First-principles data

Compound	Space group	Functional	Result
BaLa2Rh9	R-3m	r²SCAN	main component V_zz of the EFG tensor at Ba 8.43 ×10²¹ V/m²; asymmetry parameter of the electric field gradient at Ba 0.00; Ba quadrupolar coupling constant C_Q (absolute value) 48.1 MHz; highest Ba NQR frequency 24.1 MHz; main component V_zz of the EFG tensor at La 3.35 ×10²¹ V/m²; asymmetry parameter of the electric field gradient at La 0.00
La2Pd4AuAl3	P-4m2	r²SCAN	PDOS(E_F) of lanthanum 5d orbitals per eV per atom of La 0.75; PDOS(E_F) of lanthanum 4f orbitals per eV per atom of La 0.093; PDOS(E_F) of palladium 4d orbitals per eV per atom of Pd 0.23; PDOS(E_F) of gold 5d orbitals per eV per atom of Au 0.083; PDOS(E_F) of aluminum 3p orbitals per eV per atom of Al 0.61